First-principles data

When ZnTeO₄ [P2/c, No. 13] is calculated with r2SCANh, the calculated E_gap is 2.6 eV.
When In₈Mg₁₆AsP₇N₃₂ [Cm, No. 8] is calculated with r2SCANh, the calculated E_gap is 3.1 eV.